First-principles data

adsorbate-free hexagonal La2O3(0001), F atom (bonded to 3 La of the surface) of reacted ClF3 (split into ClF (on La) and 2 × F (on La)), surface coverage 0.83 nm⁻² / r²SCAN+rVV10 (remark: other products may be lower) / d_min(F_ads–La_surf): 2.39 Å / F-La bond length to surface (max): 2.77 Å / height h above the top non-H atom of the adsorbate-free slab: 0.7 Å